Simulation summary

a pseudomorphically strained Ni thin film on an adsorbate-free MgO(100) substrate (1 monolayer) was studied in r2SCAN+rVV10, where its work function equals 4.53 eV, its shortest distance from the first layer to substrate O equals 2.03 Å, its Bader charge per atom of the first layer equals -0.08 e, its magnitude of the top layer's Hirshfeld spin moment per atom equals 1.08 μB and its top layer's d-band centre relative to the Fermi level equals -1.42 eV.
Within r2SCAN+rVV10, one Li adatom on free-standing graphene with a H-saturated four-atom hole (one C and its three neighbours removed), one H per each of 6 edge atoms (where it lands, in a periodic sheet of 74 atoms) is found to have a work function (on the atom's side) of 3.81 eV.
A freestanding 0.31-nm-thick (111)-oriented thin film of CoSi₂ in Fm3̄m (3 atomic layers, both faces Si-terminated and cut 0.77 Å above the next Co layer) was studied in RPBE on rescaled r2SCAN geometries (remark: this method missed its lab check on elements' work functions), where its work function equals 4.77 eV.
atomic boron adsorbed as a layer on Ru(101̄1) (0.93 nm² cell) was studied in rev-vdW-DF2, where its work function (1.1 per nm²) equals 5.29 eV, its mean Bader charge per adsorbate (1.1 per nm²) equals -0.14 e, its work function (4.3 per nm²) equals 5.49 eV, its mean Bader charge per adsorbate (4.3 per nm²) equals -0.10 e, its work function (7.6 per nm²) equals 5.39 eV and its mean Bader charge per adsorbate (7.6 per nm²) equals 0.00 e.
Within rev-vdW-DF2, adsorbed CO on the Ni/Si-terminated (111) surface of NiSi (1.16 nm² cell) (remark: a forced packing, past saturation) is found to have a work function (11.2 per nm²) of 5.88 eV and a mean Bader charge per adsorbate (11.2 per nm²) of -0.52 e.
copper (110) surface, bare before adsorption, with 16.7 × 10¹⁴ N atoms/cm² adsorbed (0.72 nm² cell) was studied in rev-vdW-DF2//r2SCAN+rVV10 (remark: a rebuilt layer, which a real surface needn't reach; r2SCAN+rVV10 missed its lab check on level shifts; the slab may be too thin), where its work function equals 5.41 eV and its change in work function from the unmodified surface equals 0.68 eV.
CH₃/RuSi(110), CsCl-type, Ru/Si-terminated surface (0.97 nm² cell) was studied in rev-vdW-DF2 (remark: the surface itself rearranges; at best metastable in rev-vdW-DF2; a forced packing, past saturation), where its work function (13.4 per nm²) equals 4.02 eV and its mean Bader charge per adsorbate (13.4 per nm²) equals -0.47 e.
Within GGA-PBEsol, a freestanding 0.9-nm-thick (111)-oriented thin film of Pt in Fm3̄m (4 atomic layers) (remark: this method missed its lab check on elements' work functions) is found to have a work function of 5.83 eV.
Within rev-vdW-DF2, adsorbed CH₂CHCH₂ on the Al/Co-terminated (110) surface of CoAl (0.91 nm² cell) is found to have a work function (1.1 per nm²) of 4.52 eV, a mean Bader charge per adsorbate (1.1 per nm²) of -0.50 e, a work function (2.2 per nm²) of 4.20 eV, a mean Bader charge per adsorbate (2.2 per nm²) of -0.55 e, a work function (3.3 per nm²) of 4.00 eV and a mean Bader charge per adsorbate (3.3 per nm²) of -0.56 e.
Within RPBE on rescaled r2SCAN geometries, a free-standing [100] nanowire (d = 1.46 nm) of RhAl in Pm3̄m (38 atoms per repeat, as Al19Rh19) (remark: this method missed its lab check on elements' work functions) is found to have a work function of 4.05 eV.
Within rev-vdW-DF2, CH₂CHCH₂* on Mo(321) (1.11 nm² cell) is found to have a work function (3.6 per nm²) of 3.60 eV, a mean Bader charge per adsorbate (3.6 per nm²) of -0.92 e, a work function (4.5 per nm²) of 3.66 eV, a mean Bader charge per adsorbate (4.5 per nm²) of -0.80 e, a work function (5.4 per nm²) of 3.67 eV and a mean Bader charge per adsorbate (5.4 per nm²) of -0.83 e.
Within rev-vdW-DF2, an adsorption layer of OH on the (021) facet of TiSi₂ (C49 phase, silicon termination, cell edges a < c < b) (1.36 nm² cell) (remark: the surface itself rearranges; lies above a mixture of thinner and denser layers in rev-vdW-DF2) is found to have a work function (14.7 per nm²) of 3.51 eV and a mean Bader charge per adsorbate (14.7 per nm²) of -0.80 e.
pseudomorphic Mg/V(100) (1 monolayer) was studied in r2SCAN+rVV10 (remark: the slab's magnetism may be an artefact), where its work function equals 3.33 eV, its shortest distance from the first layer to substrate V equals 2.89 Å, its Bader charge per atom of the first layer equals 1.13 e and its magnitude of the top layer's Hirshfeld spin moment per atom equals 0.05 μB.
Within r2SCAN+rVV10, pseudomorphic Os/Re(0001) (1 monolayer) is found to have a work function of 4.92 eV, a shortest distance from the first layer to substrate Re of 2.59 Å, a Bader charge per atom of the first layer of -0.24 e, a magnitude of the top layer's Hirshfeld spin moment per atom of 0.00 μB and a top layer's d-band centre relative to the Fermi level of -1.61 eV.
Within rev-vdW-DF2, an adsorbed layer of bromine atoms on the Si termination of hexagonal-phase MoSi₂(101̄1) (1.07 nm² cell) (remark: the surface itself rearranges) is found to have a work function (1.9 per nm²) of 4.76 eV, a mean Bader charge per adsorbate (1.9 per nm²) of -0.57 e, a work function (5.6 per nm²) of 5.29 eV, a mean Bader charge per adsorbate (5.6 per nm²) of -0.56 e, a work function (6.6 per nm²) of 5.38 eV and a mean Bader charge per adsorbate (6.6 per nm²) of -0.56 e.
tungsten (110) surface, bare before adsorption, with 3.5 × 10¹⁴ H atoms/cm² adsorbed (0.85 nm² cell) was studied in rev-vdW-DF2//r2SCAN+rVV10 (remark: r2SCAN+rVV10 missed its lab check on level shifts), where its work function equals 4.92 eV and its change in work function from the unmodified surface equals -0.07 eV.
Within r2SCAN+rVV10, pseudomorphic Au/Ir(111) (2 monolayers) is found to have a work function of 5.45 eV, a shortest distance from the first layer to substrate Ir of 2.89 Å, a Bader charge per atom of the first layer of -0.02 e, a magnitude of the top layer's Hirshfeld spin moment per atom of 0.00 μB and a top layer's d-band centre relative to the Fermi level of -3.92 eV.
A free-standing 0.41 nm diameter [110] nanowire of TaP in I41md (4 atoms per repeat, as Ta2P2) was studied in r²SCAN (remark: this method missed its lab check on elements' work functions; magnetic here, unlike the bulk, perhaps spuriously), where its work function equals 4.52 eV.
one W atom on free-standing monolayer 1T-TiS2 with two S vacancies, one in each face and as close as they can be (where it lands, in a periodic sheet of 46 atoms) was studied in r2SCAN+rVV10, where its work function (on the atom's side) equals 5.27 eV.
Sb adatom on free-standing DV-graphene with 4 rim C atoms exchanged for O (where it lands, in a periodic sheet of 70 atoms) was studied in r2SCAN+rVV10, where its work function (on the atom's side) equals 4.04 eV.
Within RPBE//r2SCAN+rVV10, initially bare cubic TaN(100) after substitution of 1.3 N per nm², each by 3 F (0.77 nm² cell) (remark: r2SCAN+rVV10's magnetism here may be an artefact; the starting surface has a lower form) is found to have a work function of 4.26 eV and a change in work function from the unmodified surface of 1.32 eV.
An inhibitor layer of 1-hexyne (bound by BuCCH → C6H9* + ½ H2) on bare (100) face of TiN (1.78 nm² cell, 0.6 molecules per nm²) was studied in r2SCAN+rVV10 (remark: its electronic state is in doubt), where its work function equals 2.96 eV.
Within rev-vdW-DF2, an adlayer of dmbd on Al-terminated RuAl(100) (1.61 nm² cell, dmbd: 2,3-dimethylbutadiene) (remark: at best metastable in rev-vdW-DF2; a forced packing, past saturation) is found to have a work function (5.0 per nm²) of 4.18 eV and a mean Bader charge per adsorbate (5.0 per nm²) of -1.41 e.
Within r2SCAN+rVV10, one Sn atom on free-standing graphene with a divacancy rebuilt as three pentagons and three heptagons (where it lands, in a periodic sheet of 70 atoms) is found to have a work function (on the atom's side) of 3.83 eV.
one palladium adatom on unsupported graphene with a 555–777 reconstructed divacancy (where it lands, in a periodic sheet of 70 atoms) was studied in r2SCAN+rVV10, where its work function (on the atom's side) equals 4.29 eV.
Within rev-vdW-DF2, Al/Sc-terminated Al₃Sc(111) with additional Al adatoms on top (1.16 nm² cell) (remark: at best metastable in rev-vdW-DF2; lies above a mixture of thinner and denser layers in rev-vdW-DF2) is found to have a work function (15.5 per nm²) of 4.21 eV.
CH₃O-covered Al-terminated Al₃Ti(110) (1.4 nm² cell) was studied in rev-vdW-DF2 (remark: the surface itself rearranges; at best metastable in rev-vdW-DF2), where its work function (10.7 per nm²) equals 1.98 eV and its mean Bader charge per adsorbate (10.7 per nm²) equals -0.93 e.
pseudomorphic V/Al(100) (3 monolayers) was studied in r2SCAN+rVV10, where its work function equals 3.75 eV, its shortest distance from the first layer to substrate Al equals 2.69 Å, its magnitude of the top layer's Hirshfeld spin moment per atom equals 1.33 μB and its top layer's d-band centre relative to the Fermi level equals 0.78 eV.
Within rev-vdW-DF2, an adlayer of atomic Br on Si-terminated HfSi(210) (axes b < c < a) (1.07 nm² cell) (remark: at best metastable in rev-vdW-DF2; may be far too high, as forms that rebuild the surface were set aside) is found to have a work function (11.2 per nm²) of 5.73 eV and a mean Bader charge per adsorbate (11.2 per nm²) of -0.45 e.
Within rev-vdW-DF2, a layer of adsorbed NH₃ on the Si-terminated IrSi(011) slab (axes labelled so that b < a < c) (1.57 nm² cell) is found to have a work function (0.6 per nm²) of 4.16 eV, a mean Bader charge per adsorbate (0.6 per nm²) of 0.02 e, a work function (2.5 per nm²) of 2.51 eV, a mean Bader charge per adsorbate (2.5 per nm²) of -0.03 e, a work function (3.8 per nm²) of 2.07 eV and a mean Bader charge per adsorbate (3.8 per nm²) of -0.08 e.
Si-terminated TiSi(210) (unit cell with b < c < a) with an adsorbed layer of CH₃CH(CH₃)O (0.97 nm² cell) was studied in rev-vdW-DF2, where its work function (4.1 per nm²) equals 3.62 eV, its mean Bader charge per adsorbate (4.1 per nm²) equals -0.52 e, its work function (5.1 per nm²) equals 3.45 eV and its mean Bader charge per adsorbate (5.1 per nm²) equals -0.61 e.
one Al atom on free-standing monolayer 1H-NbS2 with one S vacancy in the upper face (where it lands from above, in a periodic sheet of 47 atoms) was studied in rev-vdW-DF2, where its work function (on the atom's side) equals 5.74 eV.